Calculated properties

Compound	Symmetry	Method	Remark	Highest zone-center phonon frequency [cm⁻¹]
BrClI$_4$Rb$_2$Sn	I4mm, tetragonal	PET-MAD-S 1.6 (machine-learned potential)	without LO-TO splitting	269